ordered Sn₀.₁₂₅Ge₀.₈₇₅Se₀.₈₇₅Te₀.₁₂₅ in Pmm2, neutral Se self-interstitial (Seᵢ), 32-atom cell, from the pure elements by revTPSS (remark: doubtful: it includes the strain energy of another functional's geometry) -> formation energy 1.59 eV
Hf₆NbC₇ in R3̄m, neutral C self-interstitial (Cᵢ), 42-atom cell, from the pure elements by GGA-PBEsol -> formation energy 4.19 eV
orthorhombic gallium(III) selenide in Imm2, neutral vacancy on the Ga sublattice (V_Ga), 45-atom cell, Se-rich by GGA-PBEsol -> formation energy 1.79 eV
Mn₂Cr₃GaS₈ in R3̄m, neutral Cr-on-Mn antisite (Cr_Mn), 28-atom cell, from the pure elements by r²SCAN (remark: doubtful: it includes the strain energy of another functional's geometry) -> formation energy 1.11 eV
strontium hafnate (SrHfO₃) in R3̄, neutral vacancy on the O sublattice (V_O), 30-atom cell, from the pure elements by r²SCAN -> formation energy 7.01 eV
ordered Mg₀.₅Cd₀.₅Te in C2/m, neutral Cd-on-Te antisite (Cd_Te) (next to 2 Cd and 4 Mg), 48-atom cell, from the pure elements by r²SCAN+SOC (remark: doubtful: it includes the strain energy of another functional's geometry) -> formation energy 1.67 eV
TiV₅Sb₂ in P4̄m2, neutral Sb-on-Ti antisite (Sb_Ti), 32-atom cell, from the pure elements by LDA (remark: doubtful: it includes the strain energy of another functional's geometry) -> formation energy 2.36 eV
ordered Cd₀.₆Hg₀.₄Te in Cm, neutral Cd self-interstitial (Cdᵢ), 30-atom cell, from the pure elements by r²SCAN+D3(BJ)+SOC (remark: doubtful: it includes the strain energy of another functional's geometry) -> formation energy 0.64 eV
Pt3AgZn2 in P4/mmm, neutral Zn vacancy, 24-atom cell, from the pure elements by PET-OMat-S (machine-learned potential) -> formation energy 2.20 eV
Hf₂RhNiCu₂Al₂ in P4̄m2, neutral Hf-on-Ni antisite (Hf_Ni), 32-atom cell, from the pure elements by LDA (remark: doubtful: it includes the strain energy of another functional's geometry) -> formation energy 2.80 eV
Ba2TaRuO6 in P4/mmm, neutral O vacancy (next to 1 Ru and 1 Ta), 30-atom cell, from the pure elements by GGA-PBEsol -> formation energy 4.76 eV
RbNaCuAs in P21/m, neutral Cu-on-As antisite, 32-atom cell, from the pure elements by MACE-MPA-0 (machine-learned potential) (remark: doubtful: it relaxed to a cell whose proportions differ from the given one's by over 8%) -> formation energy 2.83 eV
Cd₂ZnSeTe₂ in I4̄m2, neutral Te-on-Se antisite (Te_Se), 30-atom cell, from the pure elements by GGA-PBEsol -> formation energy 0.39 eV
IrB in P63/mmc, neutral H interstitial, 32-atom cell, Ir-rich by SevenNet-l3i5 (machine-learned potential) (remark: doubtful: it relaxed to a cell whose proportions differ from the given one's by over 8%) -> formation energy 1.06 eV
NbMo₃As₆ in Cm, neutral Nb-on-Mo antisite (Nb_Mo) (next to 6 As), 30-atom cell, from the pure elements by MACE-MPA-0 (machine-learned potential) -> formation energy -0.41 eV
Ca₂LaZn₂Ga₂ in R3̄m, neutral vacancy on the Zn sublattice (V_Zn), 28-atom cell, from the pure elements by r²SCAN -> formation energy 1.38 eV
Au4Ag3Al in P4/mmm, neutral Al vacancy, 32-atom cell, from the pure elements by r²SCAN -> formation energy 0.40 eV
Zr₄CuN₂ in P2₁/m, neutral vacancy on the Zr sublattice (V_Zr) (4-fold site), 28-atom cell, from the pure elements by SevenNet-0 (machine-learned potential) -> formation energy 3.28 eV
RbMgAuTe₂ in C2/m, neutral vacancy on the Rb sublattice (V_Rb), 30-atom cell, from the pure elements by SG4 (remark: doubtful: it includes the strain energy of another functional's geometry) -> formation energy 2.66 eV
LaAlGeO₅ in C2/c, neutral vacancy on the La sublattice (V_La), 32-atom cell, from the pure elements by N12 -> formation energy 12.35 eV
Y3O in P6322, neutral Y interstitial, 24-atom cell, Y-rich by MS-B86bl (remark: doubtful: it includes the strain energy of another functional's geometry) -> formation energy 2.80 eV
PtAs in P3̄m1, neutral vacancy on the Pt sublattice (V_Pt), 36-atom cell, As-rich by GGA-PBEsol -> formation energy 1.77 eV
ordered Mg₀.₅Cd₁.₅SnO₄ in Pm, neutral Cd-on-Mg antisite (Cd_Mg), 56-atom cell, from the pure elements by r²SCAN -> formation energy 3.08 eV
Sn₂Si₂CGe₃ in Cmm2, neutral vacancy on the Ge sublattice (V_Ge) (next to 3 Si and 1 Sn), 32-atom cell, from the pure elements by GGA-PBEsol -> formation energy 2.56 eV
ordered Mg₀.₅Cd₀.₅In₂O₄ in R3m, neutral vacancy on the In sublattice (V_In) (4-fold site), 28-atom cell, from the pure elements by vdW-DF2 (remark: doubtful: it includes the strain energy of another functional's geometry) -> formation energy 7.18 eV
Mg3CdZn3O7 in Cm, neutral Zn vacancy (site 2 of 3), 28-atom cell, from the pure elements by r²SCAN -> formation energy 6.24 eV
La₂Pt₃Al₄Sn in P4̄m2, neutral Al-on-Pt antisite (Al_Pt) (4-fold site), 30-atom cell, from the pure elements by HSE (remark: doubtful: it includes the strain energy of another functional's geometry) -> formation energy 1.36 eV
CrIn₂Se₄ in Imma, neutral In-on-Cr antisite (In_Cr), 28-atom cell, from the pure elements by PET-OMat-S (machine-learned potential) -> formation energy 0.10 eV
VS₂N₃Cl₂ in P1̄, neutral vacancy on the N sublattice (v_N) (next to 2 S), 32-atom cell, from the pure elements by LDA -> formation energy 0.43 eV
antiperovskite Ca₃GeN, neutral Ge-on-N antisite (Ge_N), 35-atom cell, from the pure elements by LDA (remark: doubtful: it includes the strain energy of another functional's geometry) -> formation energy 3.72 eV
SnGe in P-1, neutral Sn vacancy (site 2 of 3), 24-atom cell, Ge-rich by r²SCAN -> formation energy 2.23 eV
V₆IrAl in Pm3̄, neutral Ir-on-Al antisite (Ir_Al), 32-atom cell, from the pure elements by HSE (remark: doubtful: it includes the strain energy of another functional's geometry) -> formation energy -1.46 eV